m-hafnia, complex formed by Hf-site Ti and Hf-site Sr, charge -1, spin 1/2, about C1 symmetry, nucleus: Sr with 7 O at 2.27 to 2.55 Å, part of the defect, 4.45 Å from the atom with the most spin by HSE06 (remark: this charge is never the stable one) -> net unpaired spin inside the atomic Voronoi polyhedron 0.008 electrons, PAW-sphere s spin population of the atom 0.003 electrons, p-orbital spin population in the atom's PAW sphere 0.004 electrons, atomic d spin population ρ_d (PAW sphere) 0.003 electrons, f-electron spin density integrated over the atomic PAW sphere 0.001 electrons